## PbIn$_{2}$F$_{4}$, neutral vacant lead site in a sheet, 28-atom supercell, referenced to the pure elements
LDA results
remark: doubtful: it includes the strain energy of another functional's geometry
defect formation energy: 3.5 eV